Simulation summary

Q: What does r2SCAN+U give for PuAgRbBr₆ (P3̄1c, trigonal)?
A: The local magnetic moment on Pu is 4.06 μ_B and the local magnetic moment on Br is -0.04 μ_B.

Q: What does DFT-r2SCAN give for GaPd₆Fe₂ (Fmmm, orthorhombic)?
A: The local magnetic moment on Fe is 3.44 μ_B.

Q: What does DFT-r2SCAN give for ZnPd₄Ni₂ (C2/m, monoclinic)?
A: The local magnetic moment on Ni is 0.94 μ_B.

Q: What does r2SCAN+U give for PuCsF₅ (C2/c, monoclinic)?
A: The local magnetic moment on Pu is 3.45 μ_B.

Task: estimate the DFT-r2SCAN result for TiZrAgS₄ (Imm2, orthorhombic).
Answer: local magnetic moment on Zr 0.07 μ_B and local magnetic moment on Ti 0.60 μ_B

Task: estimate the r2SCAN+U result for FeTi₃Sn₂P₆O₂₄ (P1, triclinic).
Answer: local magnetic moment on Fe 3.44 μ_B

Task: estimate the r2SCAN+rVV10 result for PuLaH₂I₄ (P6̄m2, hexagonal).
Answer: local magnetic moment on Pu 4.46 μ_B

Task: estimate the DFT-r2SCAN result for In₃La₉N₂ (P3̄m1, trigonal).
Answer: local magnetic moment on N 0.03 μ_B

Q: What does r2SCAN+rVV10 give for Np₃ThCs₄Se₈ (R3̄m, rhombohedral)?
A: The local magnetic moment on Th is 0.11 μ_B and the local magnetic moment on Np is 3.80 μ_B.

Task: estimate the DFT-r2SCAN result for RuMgLa₂O₆ (R3̄, rhombohedral).
Answer: local magnetic moment on Ru 1.15 μ_B and local magnetic moment on O 0.07 μ_B

Task: estimate the DFT-r2SCAN result for URbBS₄ (P2₁/m, monoclinic).
Answer: local magnetic moment on U 1.92 μ_B

Q: What does DFT-r2SCAN give for ZnCuSrF₆ (C2, monoclinic)?
A: The local magnetic moment on Cu is 0.77 μ_B.

Q: What does r2SCAN+rVV10 give for PuZnTlTe₃ (Cmcm, orthorhombic)?
A: The local magnetic moment on Pu is 4.97 μ_B.

Q: What does DFT-r2SCAN give for Mn₅V₄Hf (P4/mmm, tetragonal)?
A: The local magnetic moment on Hf is -0.56 μ_B.

Q: What does r2SCAN+U give for MoInF₆ (R3̄, rhombohedral)?
A: The local magnetic moment on Mo is 1.77 μ_B.

Task: estimate the r2SCAN+rVV10 result for C₁₄H₂₆NiO₆ (P1̄, triclinic).
Answer: local magnetic moment on Ni 1.66 μ_B

Q: What does r2SCAN+rVV10 give for TiPu₃Tl₄S₈ (R3̄m, rhombohedral)?
A: The local magnetic moment on Pu is 4.71 μ_B and the local magnetic moment on Ti is 0.82 μ_B.

Q: What does r2SCAN+U give for CeClF₂ (Cmcm, orthorhombic)?
A: The local magnetic moment on Ce is 0.95 μ_B.

Task: estimate the DFT-r2SCAN result for Cd₄Ag₃F₁₂ (Im3̄, cubic).
Answer: local magnetic moment on Ag 0.22 μ_B

Task: estimate the DFT-r2SCAN result for ZnNi₆Mn (P6̄m2, hexagonal).
Answer: local magnetic moment on Mn 3.56 μ_B and local magnetic moment on Zn -0.04 μ_B

Task: estimate the DFT-r2SCAN result for Am₂MnBaS₅ (I4/mcm, tetragonal).
Answer: local magnetic moment on Mn 3.82 μ_B and local magnetic moment on Am 6.01 μ_B

Q: What does DFT-r2SCAN give for NaRbN₄ (I4₁/amd, tetragonal)?
A: The local magnetic moment on N is 0.13 μ_B.

Task: estimate the r2SCAN+U result for CrCeSr₂O₆ (P2₁/c, monoclinic).
Answer: local magnetic moment on Cr 1.69 μ_B

Q: What does r2SCAN+U give for SrNiCoF6 (P-31c)?
A: The local magnetic moment on Ni is 1.75 μ_B, the local magnetic moment on Co is 2.65 μ_B and the local magnetic moment on F is 0.06 μ_B.

Q: What does r2SCAN+U give for RbMgUBr6 (P-31c)?
A: The local magnetic moment on U is 2.79 μ_B.

Task: estimate the DFT-r2SCAN result for EuI₃O₉ (P2₁/c, monoclinic).
Answer: local magnetic moment on Eu 5.98 μ_B

Q: What does DFT-r2SCAN give for GaIrNiMg (F4̄3m, cubic)?
A: The local magnetic moment on Ni is 0.30 μ_B and the local magnetic moment on Ir is 0.07 μ_B.

Task: estimate the DFT-r2SCAN result for alpha-CuNa₂P₂O₇.
Answer: local magnetic moment on Cu 0.70 μ_B

Task: estimate the DFT-r2SCAN result for Ir₄CoSc₅ (P4/mmm, tetragonal).
Answer: local magnetic moment on Co 1.31 μ_B

Task: estimate the DFT-r2SCAN result for CuNi₄La (P6̄m2, hexagonal).
Answer: local magnetic moment on La -0.06 μ_B

Task: estimate the r2SCAN+rVV10 result for K2U2TiTe6 (C2/m).
Answer: local magnetic moment on U 2.45 μ_B and local magnetic moment on Ti 0.94 μ_B

Q: What does DFT-r2SCAN give for CuSr₂F₈ (C2/m, monoclinic)?
A: The local magnetic moment on Cu is 0.24 μ_B.